Calculated properties

According to r2SCAN with half a core hole, an O atom (neighbours Zn at 1.92 Å (which has 4 O), In at 2.15 Å (5 O), In at 2.39 Å (6 O), In at 2.41 Å (6 O)) in a-In-Zn-O (cation ratio In:Zn = 1:1) (undefected host, quenched structure no. 4, broadening width 1 eV, energies corrected to reproduce the experimental peak in ZnO) (remark: not checked against measurements; a learned potential made the glass) has a maximum cross-section σ_max of the 1st of 3 O K-edge absorption peaks of 1.12 Mb, a cross section at the 2nd of 3 maxima in the O K-edge NEXAFS of 0.84 Mb and an O K-edge XAS peak height (absolute cross section, 3rd of 3 peaks) of 0.87 Mb.